Simulation summary

crystal & space group & theory & result & measured \\
\hline
CoBr$_2$·6H$_2$O & C2/m, #12 & r2SCAN+U+rVV10 & Néel temperature 4.5 K; T$_{MF}$ 6.6 K; paramagnetic Curie–Weiss temperature -6.6 K; bandwidth of spin-wave excitations 1.1 meV; speed of the fastest magnons 1.0 km/s; velocity of the slowest spin waves 0.30 km/s & Néel temperature 3.2 K (monoclinic) \\
Br$_2$PdS$_4$Se$_2$ & P-1, #2 & r2SCAN+rVV10 & effective mass of electrons at an angle of 14° to [1−10] 0.50 m₀; effective mass of electrons at an angle of 15° to [01−1] 4.1 m₀; effective mass of electrons at an angle of 31° to [111] 14 m₀ & - \\
KO$_2$Pt & Cmcm, #63 & DFT (r2SCAN) & c-axis hole effective mass 0.51 m₀ & - \\
Ge$_6$Ni$_4$Sc$_5$ & Immm, #71 & DFT (r2SCAN) & mean atoms-in-molecules (AIM) basin volume for Sc 11.3 Å³; mean atoms-in-molecules (AIM) basin volume for Ni 15.2 Å³; mean atoms-in-molecules (AIM) basin volume for Ge 20.8 Å³ & - \\